Computed values

According to HSE06, monoclinic LiY2RuO6 in P2_1/c (remark: not the ground state) has a net moment of 0.30 μB/atom.
According to r²SCAN, orthorhombic BaPtAu4 in Cmmm has a density of states within about 0.2 eV of the Fermi level of 0.281 states/eV per atom.
At the DD-PBE0 level, orthorhombic dipotassium ditelluride in Pbam shows a theoretical smallest direct gap of 1.747 eV.
According to PBEsol+DMFT, half-Heusler ZrPdSn has a largest lasting moment of a d shell in the paramagnet of 0.019 μB and a largest instantaneous moment of a d shell of 0.805 μB.